Si(100)-(2×1) fully covered by NH<sub>2</sub>–Si–Si–H dimers, all oriented the same way within the row, etch step (*Si)2(*SiH)Si(NH2) + HCl(g) → (*Si)2(*SiH)SiCl + NH3(g) (HCl replacing NH2), 1.18 nm² cell by rev-vdW-DF2//r2SCAN+rVV10 (remark: r2SCAN+rVV10 missed its lab check on barriers; a higher saddle may lie on the way; a proton is already shared or passed in the adsorbed state; the saddle covers only a later part of the step) -> E<sub>act</sub> (adsorbed reactants → TS) 0.39 eV
Sr-deficient perovskite SrZrO<sub>3</sub> with 1 Sr-site vacancy and 2 Sr-site Gd per 8 f.u., lowest arrangement found, stress-free, space group Pm, pseudocubic axes a ≤ b ≤ c, single domain at 0 K and fixed strain by DFT-PBEsol (remark: the same calculation in r2SCAN+rVV10 missed its lab check; the cell is polar, so this may be a frozen ferroelectric's response) -> mean zero-frequency dielectric permittivity ε(0) 30.1, ε<sub>a</sub>(0) 32.5, b-axis static dielectric constant 29.6, c-axis static dielectric constant 28.2
gaseous VCl3(OtBu), name: (tert-butoxo)trichlorovanadium by ωB97M-V//ωB97X-D3(BJ) (remark: not checked against measurements; far from the other functionals) -> vertical IP 8.94 eV, anion vertical detachment energy 4.00 eV
tetragonal SrTiO<sub>3</sub>, Co<sub>Ti</sub> defect, charge +1, spin 1, about C1 symmetry, nucleus: Ti with 6 O at 1.84 to 2.11 Å, 3.96 Å from the atom with the most spin by DFT-HSE06 (remark: hardly checked against measurements for such a metal; a lower, rearranged state exists; some of the distortion may be the host's own) -> smallest-magnitude principal value of the ⁴⁷Ti hyperfine tensor -0.27 MHz, ⁴⁷Ti hyperfine matrix eigenvalue with the second-largest absolute value -0.29 MHz, largest-magnitude principal value of the ⁴⁷Ti hyperfine tensor 1.00 MHz, core-polarization contribution to the ⁴⁷Ti isotropic hyperfine coupling 0.04 MHz
polar orthorhombic (Pca21) HfO<sub>2</sub> with La on 3.12% of the cation sites and H on 1.56% of the anion sites, stress-free, one quasi-random Hf31LaO63H cell, uniform polarization reversal with the polar and spacer layers swapping roles by DFT-PBEsol (remark: not checked against measurements; another path to the same state is lower) -> activation barrier for ferroelectric switching 89.2 meV per formula unit
5-layer stack of InSe in AbbA CaaC AbbA BccB CaaC stacking, sites lettered from the bottom, anions in capitals by DFT (LDA) (remark: not checked against measurements) -> calculated E<sub>gap</sub> 0.60 eV
rupture of the Si–N linkage of Si(NH<sub>2</sub>)F<sub>2</sub>–N(SiH<sub>3</sub>)<sub>2</sub> (a molecular model of silicon nitride) by H<sub>3</sub>PO<sub>4</sub> and H<sub>3</sub>O⁺ acting together in water, 3 further explicit waters, etchant at 1 mol/L, its parts already together, associative path by PBE0-D3(BJ)/SMD//B3LYP-D4 (remark: this method missed its lab check; no saddle was found, so a constrained structure stands in for it) -> relative Gibbs energy of TS1 (Si-O formation, 25 °C, separated reactants taken as zero) 11.4 kJ/mol
bare AlN(10-10), C atom (bonded to 2 F and C, and to N of the surface) of intact adsorbed hexafluorobutadiene, coverage 1.08 per nm² by r2SCAN ΔSCF on r2SCAN+rVV10 geometries (remark: its lab check passed, but had no case like this; at best metastable, as a reacted form is lower) -> E<sub>B</sub>(C 1s) (adsorbate-free surface E<sub>vac</sub> = 0, calibrated to one experimental line) 294.89 eV
gas-phase dissociative electron attachment e⁻ + PMe2Ph → PMe2⁻ + Ph by CCSD(T)//ωB97X-D3(BJ) (remark: not checked against measurements) -> thermochemical threshold at 0 K 2.99 eV
amorphous indium gallium zinc oxide with an atomic ratio of In:Ga:Zn = 2:1:2, O atom (bonded to 1 In, 1 Ga and 2 Zn at 1.88 to 2.25 Å), defect-free, quenched sample 6 by DFT-r2SCAN (remark: such values missed their lab check; a learned potential made the glass) -> ¹⁷O NMR quadrupolar coupling parameter C_Q 3.23 MHz, η<sub>Q</sub> 0.81
second transition state in the aqueous cleavage of the Ge-Si bond of Ge(OH)2-Si on an edge of a ten-atom cage cut from silicon and capped with H, as on a (100) face, with Si elsewhere (a cluster model of SiGe) by HF2⁻, 3 further explicit waters, etchant at 1 mol/L, associative path; at this point: Ge-Si breaks by B3LYP-D4/C-PCM -> r(Ge–Si_leaving) 3.748 Å, imaginary frequency magnitude 40 cm⁻¹
clean InAs(110), reaction NH3(g) → NH2* + H* (dissociative adsorption; NH2 goes to the In atom and H to the As atom) at two bonded surface atoms (bare In and bare As), 1.57 nm² cell by transition-state theory on r2SCAN+rVV10 (remark: this method missed its lab check on barriers) -> log10(rate/s⁻¹) per free site from the gas at 1 Torr, 400 °C -3.7, log10(rate/s⁻¹) per free site from the gas at 1 Torr, 550 °C -2.4, log10(rate/s⁻¹) per free site from the gas at 1 Torr, 700 °C -1.5, log10 of the rate coefficient in s⁻¹ for crossing the barrier out of the adsorbed state at 400 °C -1.5, log10 of the rate coefficient in s⁻¹ for crossing the barrier out of the adsorbed state at 550 °C 1.2, log10 of the rate coefficient in s⁻¹ for crossing the barrier out of the adsorbed state at 700 °C 3.1
single Cr adatom on monolayer h-BN by transition-state theory on HSE06//r2SCAN+rVV10 (remark: the same calculation in r2SCAN+rVV10 missed its lab check on barriers; the prefactor is assumed, and may be tenfold off; only a scale, as the barrier is under 3 kT) -> hopping rate per path in the easiest direction at 25 °C 4.7e+12 s⁻¹, hopping rate per path in the easiest direction at 100 °C 6.3e+12 s⁻¹, hopping rate per path in the easiest direction at 250 °C 9.3e+12 s⁻¹, hopping rate per path in the easiest direction at 400 °C 1.2e+13 s⁻¹
reactant complex (RC) of the protolysis WOCl<sub>4</sub>(g) + CH<sub>3</sub>SH(g) → WO(CH<sub>3</sub>S)Cl<sub>3</sub>(g) + HCl(g), singlet by ωB97X-D3(BJ) -> W-Cl internuclear distance for the bond broken in going from reactants to products 2.30 Å, tungsten-chlorine bond order from Mayer analysis for the bond that the reaction breaks 1.06, H-S internuclear distance for the bond broken in going from reactants to products 1.34 Å, hydrogen-sulfur bond order from Mayer analysis for the bond that the reaction breaks 0.95, d(W–S) for the bond formed by the reaction 2.81 Å, Mayer bond order of the new W–S bond made by the reaction 0.41
non-crystalline Ga<sub>2</sub>O<sub>3</sub>, O atom (bonded to 3 Ga; 2.80 Å from the defect) at an O vacancy holding two H (charge 0; as two H on metals; the missing O was bonded to 3 Ga; nearest metals Ga at 1.9 Å, Ga at 2.2 Å, Ga at 2.6 Å, Ga at 2.7 Å and Ga at 2.9 Å) by DFT-r2SCAN (remark: such values missed their lab check; a learned potential made the glass) -> ¹⁷O NMR quadrupolar coupling parameter C_Q 4.79 MHz, η<sub>Q</sub> 0.42
vacant oxygen site near the boundary between amorphous SiO<sub>2</sub> and the (-201) face of β-phase Ga<sub>2</sub>O<sub>3</sub>, 2.9 Å into the β-Ga2O3 from interface 1, total charge +1, reaction: H in the O vacancy → the vacancy + H on a nearby anion by DFT-r2SCAN (remark: one path at one site in one model; only H's modes are counted; not checked against measurements) -> vibrational zero-point term in the forward activation barrier for ¹H -0.044 eV, ZPE(TS) − ZPE(initial state), D isotope -0.031 eV, ZPVE correction to the reverse reaction barrier with H -0.171 eV, ΔZPE of the reverse barrier with deuterium -0.121 eV, zero-point energy contribution to ΔE of reaction, with hydrogen 0.127 eV, reaction ZPE change, products minus reactants, with D 0.090 eV